{"formula": "Sn2Zr3Se8", "sg": "No. 12", "xc": "r2SCAN-L", "calculated band gap [eV]": 0.8}
{"formula": "Au3Ag2CuIn2 (010) surface", "sg": "No. 8", "case": "7.5 Å thick layer", "xc": "vdW-DF3-opt1", "average DOS within approximately ±0.2 eV of the Fermi level [states/eV per atom]": 0.301}
{"formula": "CuGeNO (010) surface", "sg": "No. 26", "case": "20.2 Å thick layer", "xc": "HSE06", "calculated direct gap Eg,dir [eV]": 2.811}
{"formula": "ordered Ga0.6Al0.4P0.2As0.8", "sg": "No. 1", "case": "tellurium dopant on an arsenic site (site 4 of 4), 1/12 substitution", "xc": "r2SCAN", "substitution energy E_sub [eV]": 1.4}
{"formula": "Y5Si3", "sg": "No. 193", "case": "cobalt dopant on a silicon site, 1/12 substitution", "xc": "HSE06", "remark": "doubtful: it includes the strain energy of another functional's geometry", "substitution energy E_sub [eV]": 3.2}
{"formula": "BaAu2SiSe4 (001) surface", "sg": "No. 23", "case": "12.4 Å thick layer", "xc": "PET-OMAD-S (machine-learned potential)", "γ_surf [J m-2]": 0.2}
{"formula": "CrCo2", "sg": "No. 11", "xc": "HSE06", "calculated band gap [eV]": 0.0}
{"formula": "Ta3ZnC2", "sg": "P63/mmc", "case": "Ti substituting for Ta (6-fold site), 1 in 24", "xc": "HSE06", "remark": "doubtful: it includes the strain energy of another functional's geometry", "substitution energy E_sub [eV]": -0.8}
{"formula": "La2Sn2O7", "sg": "No. 227", "case": "tantalum dopant on a lanthanum site, 1/8 substitution", "xc": "r2SCAN+D3(BJ)", "remark": "doubtful: the moment doesn't fit the electron count, so bands are partly filled on this k-mesh", "net spin magnetic moment per cell [μ_B]": 1.889, "highest spin moment of any atom [μ_B]": 0.449}
{"formula": "FePt2Ni6", "sg": "C2/m", "case": "(001) surface, 14.4 Å film", "xc": "HSE06", "remark": "doubtful: the cells may be in different spin or electronic states, so their differences needn't come from the stated change", "magnetic moment per atom [μ_B/atom]": 1.0}
{"formula": "ordered Mg0.75Zn0.25O", "sg": "No. 44", "case": "cadmium dopant on a zinc site, 1/4 substitution", "xc": "r2SCAN-L", "remark": "doubtful: it includes the strain energy of another functional's geometry", "substitution energy E_sub [eV]": 1.3}
{"formula": "Ag2HgSnTe4", "sg": "No. 121", "case": "cadmium dopant on a mercury site, 1/4 substitution", "xc": "HSE06", "calculated maximum gap around the Fermi energy [eV]": 0.325, "calculated HOMO-LUMO energy gap ΔEHL [eV]": 0.325}